First-principles data

C at the O position (C$_\text{O}$) in α-gallia (R-3c, No. 167) was studied in r²SCAN with HSE06 band edges (remark: such peaks were too low in GaN), where its peak photon energy emitted if hole capture by the +2 charge state is radiative equals 1.34 eV. The Au interstitial (Au$_\text{i}$) in orthorhombic hafnium dioxide (HfO$_2$) (Pca2$_1$, No. 29) was studied in r²SCAN with HSE06 band edges (remark: a lower state may be missing; the carriers may be the host's own; such peaks were too low in GaN), where its vertical emission energy for radiative electron capture by the 0 state equals 1.97 eV. Within r²SCAN+rVV10 with HSE06 band edges, H at the Se position (H$_\text{Se}$) in 2H-molybdenum(IV) selenide (remark: such peaks were too low in GaN; this method missed its lab check on levels) is found to have a peak photon energy emitted if hole capture by the -1 charge state is radiative of 0.79 eV. Mn at the Ta position (Mn$_\text{Ta}$) in B-tantalum(V) oxide was studied in r²SCAN with HSE06 band edges (remark: such peaks were too low in GaN; this method missed its lab check on levels), where its peak photon energy emitted if hole capture by the -2 charge state is radiative equals 1.95 eV. Within r²SCAN with HSE06 band edges, Cd at the Si position (Cd$_\text{Si}$) in 3C-carborundum (remark: such peaks were too low in GaN) is found to have a peak photon energy emitted if hole capture by the -1 charge state is radiative of 1.02 eV. Na at the Si position (Na$_\text{Si}$) in alpha-quartz silicon dioxide was studied in r²SCAN with HSE06 band edges (remark: such peaks were too low in GaN), where its vertical emission energy for radiative electron capture by the 0 state equals 3.25 eV. Y at the B position (Y$_\text{B}$) in cubic boron nitride (BN) (F-43m, No. 216) was studied in r²SCAN with HSE06 band edges + a polaron self-interaction correction (remark: not converged with the cell's size; such peaks were too low in GaN), where its vertical emission energy for radiative electron capture by the +1 state equals 4.56 eV. Within r²SCAN with HSE06 band edges, Ta on Zr's site in HfZrO4 (P21) (an ordered alloy) (remark: such peaks were too low in GaN; this method missed its lab check on levels) is found to have a peak photon energy emitted if hole capture by the 0 charge state is radiative of 3.77 eV. Within r²SCAN with HSE06 band edges, Nb at the Zr position (Nb$_\text{Zr}$) in tetragonal zirconium oxide (remark: such peaks were too low in GaN; this method missed its lab check on levels) is found to have a peak photon energy emitted if hole capture by the 0 charge state is radiative of 3.28 eV. Ca at the Si position (Ca$_\text{Si}$) in α-trisilicon tetranitride (P31c, No. 159) (on the 6c site with 4 N neighbours at a mean 1.74 Å) was studied in r²SCAN with HSE06 band edges + a polaron self-interaction correction (remark: such peaks were too low in GaN), where its vertical emission energy for radiative electron capture by the -1 state equals 2.14 eV. Within r²SCAN with HSE06 band edges, C at the O position (C$_\text{O}$) in ferroelectric lithium metatantalate (remark: such peaks were too low in GaN) is found to have a peak photon energy emitted if hole capture by the -2 charge state is radiative of 2.27 eV. Within r²SCAN with HSE06 band edges, the As interstitial (As$_\text{i}$) in cubic perovskite strontium titanium oxide (remark: a lower state may be missing; such peaks were too low in GaN) is found to have a peak photon energy emitted if hole capture by the -1 charge state is radiative of 2.00 eV. Within r²SCAN with HSE06 band edges, the Ta interstitial (Ta$_\text{i}$) in monoclinic ordered Ga$_{0.125}$Al$_{0.875}$N (Cm, No. 8) (an ordered alloy) (remark: a lower state may be missing; such peaks were too low in GaN) is found to have a peak photon energy emitted if hole capture by the +1 charge state is radiative of 1.23 eV. Within r²SCAN+rVV10 with HSE06 band edges, the Mg interstitial (Mg$_\text{i}$) in B3 aluminium antimonide (remark: a lower state may be missing; the guest may have taken a host atom's site; such peaks were too low in GaN) is found to have a peak photon energy emitted if hole capture by the 0 charge state is radiative of 0.44 eV. Within r²SCAN+rVV10 with HSE06 band edges, In at the As position (In$_\text{As}$) in monoclinic arsenic(III) selenide (on the 4e site with 3 Se neighbours at a mean 2.42 Å) (remark: a lower state may be missing; a charge may not be stable; such peaks were too low in GaN) is found to have a peak photon energy emitted if hole capture by the -1 charge state is radiative of 1.27 eV. Vanadium at the In position in rhombohedral IGZO (ZnInGaO$_4$) (R3m, No. 160) was studied in r²SCAN with HSE06 band edges (remark: such peaks were too low in GaN; this method missed its lab check on levels), where its vertical emission energy for radiative electron capture by the +2 state equals 0.78 eV. Within r²SCAN with HSE06 band edges, interstitial As in Pb2ZrTiO6 (R3m) (remark: a lower state may be missing; an unsure finite-size correction; such peaks were too low in GaN) is found to have a peak photon energy emitted if hole capture by the +4 charge state is radiative of 1.17 eV. C at the Mo position (C$_\text{Mo}$) in 2H-molybdenum(IV) sulfide was studied in r²SCAN+rVV10 with HSE06 band edges (remark: such peaks were too low in GaN), where its vertical emission energy for radiative electron capture by the 0 state equals 0.82 eV. Within r²SCAN with HSE06 band edges + a polaron self-interaction correction, In at the Sn position (In$_\text{Sn}$) in rutile stannic oxide (remark: such peaks were too low in GaN; this method missed its lab check on levels) is found to have a vertical emission energy for radiative electron capture by the 0 state of 0.98 eV. Within r²SCAN with HSE06 band edges, Rh at the Ti position (Rh$_\text{Ti}$) in tetragonal barium titanium oxide (P4mm, No. 99) (remark: the perfect host is probably unstable at 0 K; a charge may not be stable; such peaks were too low in GaN) is found to have a vertical emission energy for radiative electron capture by the 0 state of 1.24 eV. Within r²SCAN with HSE06 band edges, the Ta interstitial (Ta$_\text{i}$) in monoclinic ordered Sc$_{0.125}$Al$_{0.875}$N (Cm, No. 8) (an ordered alloy) (remark: a lower state may be missing; an unsure finite-size correction; such peaks were too low in GaN) is found to have a peak photon energy emitted if hole capture by the +2 charge state is radiative of 2.14 eV. Au at the Ga position (Au$_\text{Ga}$) in CuAu-ordered Ga$_{0.5}$Al$_{0.5}$As (P-4m2, No. 115) (an ordered alloy) was studied in r²SCAN with HSE06 band edges (remark: such peaks were too low in GaN), where its peak photon energy emitted if hole capture by the -2 charge state is radiative equals 0.94 eV. Within r²SCAN with HSE06 band edges, Ru at the Cd position (Ru$_\text{Cd}$) in zinc blende cadmium(II) sulfide (remark: such peaks were too low in GaN) is found to have a vertical emission energy for radiative electron capture by the +2 state of 0.98 eV. The Zn interstitial (Zn$_\text{i}$) in monoclinic tetraboron carbide (B$_4$C) (Cm, No. 8) was studied in r²SCAN with HSE06 band edges (remark: a lower state may be missing; such peaks were too low in GaN), where its peak photon energy emitted if hole capture by the 0 charge state is radiative equals 0.89 eV.